Simulation summary

YZrTi2Si2 [P4/nmm] | DFT (r2SCAN) | crystal density: 4.80 g/cm³ | cohesive energy of the solid: 5.52 eV per atom | Fermi-level density of states: 0.56 per eV per atom
Rb3Cu3Se2S [Cmcm], nonmagnetic calculation | r2SCAN+rVV10 | crystal density: 3.81 g/cm³ | cohesive energy of the solid: 3.41 eV per atom
CsBa4Au5 [Cmcm] | DFT (PBE) | crystal density: 7.70 g/cm³ | E_compound − E_competing phases: 16 meV/atom | cohesive energy of the solid: 3.01 eV per atom | Fermi-level density of states: 0.62 per eV per atom
Y2CI2 [R-3m] | r2SCAN+rVV10 | crystal density: 5.47 g/cm³ | E_compound − E_competing phases: -7 meV/atom | cohesive energy of the solid: 5.07 eV per atom
LaRh [Cmcm] | DFT (PBE) | crystal density: 8.39 g/cm³ | E_compound − E_competing phases: -35 meV/atom | cohesive energy of the solid: 5.69 eV per atom | Fermi-level density of states: 0.39 per eV per atom
La3Cu4Pb4 [Immm] | DFT (r2SCAN) | crystal density: 9.42 g/cm³ | E_compound − E_competing phases: 51 meV/atom | cohesive energy of the solid: 3.95 eV per atom | Fermi-level density of states: 0.27 per eV per atom
theta-CuGa2 [P4/mmm] | DFT (r2SCAN) | crystal density: 7.40 g/cm³ | E_compound − E_competing phases: 20 meV/atom | cohesive energy of the solid: 3.27 eV per atom | Fermi-level density of states: 0.24 per eV per atom
LaPd2 [Fd-3m] | DFT (r2SCAN) | crystal density: 9.74 g/cm³ | E_compound − E_competing phases: 59 meV/atom | cohesive energy of the solid: 4.84 eV per atom | Fermi-level density of states: 0.41 per eV per atom
KBaSrPt [P3m1] | r2SCAN+rVV10 | crystal density: 3.93 g/cm³ | cohesive energy of the solid: 3.27 eV per atom | Fermi-level density of states: 0.494 per eV per atom
ZnBeAlF7 [P2_1/m] | DFT (r2SCAN) | crystal density: 3.42 g/cm³ | cohesive energy of the solid: 4.84 eV per atom
PtGeP [Pbca] | r2SCAN+rVV10 | crystal density: 10.00 g/cm³ | E_compound − E_competing phases: 56 meV/atom | cohesive energy of the solid: 5.09 eV per atom | Fermi-level density of states: 0.01 per eV per atom
brucite Mg(OH)2 [P-3m1] | r2SCAN+rVV10 | crystal density: 2.47 g/cm³ | E_compound − E_competing phases: -21 meV/atom | cohesive energy of the solid: 4.35 eV per atom; vs experiment: density 2.39 g/cm³ (brucite), cohesive energy 4.16 eV per atom (standard enthalpy of atomization)